Computed values

Crystal; Symmetry; Case; Functional; Result
CaMgSe2; #160; -; GGA-PBEsol; "lowest optical phonon at the zone centre (negative if imaginary) 104.0 cm⁻¹; mean electronic relative permittivity 6.337; long-wavelength refractive index (mean over directions) 2.517; birefringence (extraordinary less ordinary index) 0.098"
ordered Zn0.5Cd0.5Se0.25Te0.75; #5; -; HSE06; lowest optical phonon at the zone centre (negative if imaginary) 46.72 cm⁻¹
InAlBAs3; #8; -; r²SCAN; "lowest optical phonon at the zone centre (negative if imaginary) 71.74 cm⁻¹; mean lattice thermal conductivity at 300 K 22.35 W/(m K); mean lattice thermal conductivity at 300 K with a single isotope of each element 22.45 W/(m K)"
ordered LaIn0.5Al0.5; #123; -; GGA-PBEsol; lowest optical phonon at the zone centre (negative if imaginary) 80.91 cm⁻¹
PdSn; #194; on the lattice of AuSn; PET-MAD-S 1.6 (machine-learned potential); lowest optical phonon at the zone centre (negative if imaginary) 68.05 cm⁻¹
Ba2ScTaO6; #123; -; SOGGA; "lowest optical phonon at the zone centre (negative if imaginary) 79.16 cm⁻¹; mean electronic relative permittivity 5.111; long-wavelength refractive index (mean over directions) 2.261; birefringence (extraordinary less ordinary index) 0.021"
hexagonal FeGe; P6/mmm; +3% biaxial strain in the (10-10) plane; r²SCAN; lowest optical phonon at the zone centre (negative if imaginary) 111.0 cm⁻¹
W2P; #140; on the lattice of W2B; PET-OMat-S (machine-learned potential); lowest optical phonon at the zone centre (negative if imaginary) 135.9 cm⁻¹
ordered Mg0.75Hg0.25S0.75Se0.25; #8; -; r²SCAN; lowest optical phonon at the zone centre (negative if imaginary) 34.92 cm⁻¹
CH2N4; #1; -; r²SCAN+D3(BJ); lowest optical phonon at the zone centre (negative if imaginary) 133.3 cm⁻¹
Mo2BGa; #194; -; GGA-PBEsol; "lowest optical phonon at the zone centre (negative if imaginary) 93.49 cm⁻¹; resistivity from phonons at 300 K (in the basal plane) 16.48 μΩ cm; resistivity from phonons at 300 K (along c) 35.07 μΩ cm; electron-phonon coupling constant λ 0.327; electrons' mean free path at 300 K 6.920 nm"
ordered Hg0.25Cd0.75Se; #215; -; PET-OMat-S (machine-learned potential); lowest optical phonon at the zone centre (negative if imaginary) 29.03 cm⁻¹
alpha-ThSi2-type LaSi2; -; -; GGA-PBEsol; lowest optical phonon at the zone centre (negative if imaginary) 112.8 cm⁻¹
hcp Al; #194; +1.2% shear strain between [1-100] and [0001]; LDA; lowest optical phonon at the zone centre (negative if imaginary) 153.4 cm⁻¹
ordered CaSe0.25Te0.75; #65; +3% uniaxial strain along [010], other dimensions held; GGA-PBEsol; "lowest optical phonon at the zone centre (negative if imaginary) 59.06 cm⁻¹; mean electronic relative permittivity 6.563; long-wavelength refractive index (mean over directions) 2.562"
WGe2; #139; +1% uniaxial strain along [110]; GGA-PBEsol; lowest optical phonon at the zone centre (negative if imaginary) 161.3 cm⁻¹
Ti2VC2Si; P3m1; -; PET-MAD-S 1.6 (machine-learned potential); lowest optical phonon at the zone centre (negative if imaginary) 93.45 cm⁻¹
ordered W0.75Mo0.25S0.75Se1.25; #156; at 1.5 GPa; r²SCAN+D3(BJ); lowest optical phonon at the zone centre (negative if imaginary) 19.81 cm⁻¹
Al4Te4BrClI2; P1; -; HSE06+D3(BJ); lowest optical phonon at the zone centre (negative if imaginary) 22.81 cm⁻¹
CaAlAs; I4/mmm; -; GGA-PBEsol; lowest optical phonon at the zone centre (negative if imaginary) 83.49 cm⁻¹
Ag7Sn; #225; -; HSE12s; lowest optical phonon at the zone centre (negative if imaginary) 64.48 cm⁻¹
KRbIn2As2O; #8; +1.5% shear strain between [010] and [100]; GGA-PBEsol; lowest optical phonon at the zone centre (negative if imaginary) 64.73 cm⁻¹
SnPbGe2; #26; -; HSE06; lowest optical phonon at the zone centre (negative if imaginary) 30.47 cm⁻¹
CaMnCr4Se8; #216; -1% uniaxial strain along [111]; r²SCAN; lowest optical phonon at the zone centre (negative if imaginary) 81.61 cm⁻¹